| Formula | Symmetry | Theory | Result |
|---|---|---|---|
| MoNb₂W₃ | Cmmm | r2SCAN | imaginary part of the interband dielectric function at 3 eV 21; imaginary part of the interband dielectric function at 5 eV 26 |
| Au₄Ca₃Zn₄ | Immm | r2SCAN | Ca 3d contribution to N(EF) in states per eV per Ca atom 0.42; Au 5d contribution to N(EF) in states per eV per Au atom 0.047; Zn 3d contribution to N(EF) in states per eV per Zn atom 0.006 |
| B₆La₂Rh₉ | P6/mmm | r2SCAN | intensity reflection coefficient at 450 nm 39 %; intensity reflection coefficient at 550 nm 45 %; intensity reflection coefficient at 633 nm 50 %; intensity reflection coefficient at 650 nm 51 % |
| Ti4Zn2O | Fd-3m | r2SCAN | average Bader volume of Ti 11.9 Å^3; average Bader volume of Zn 19.1 Å^3; average Bader volume of O 10.4 Å^3 |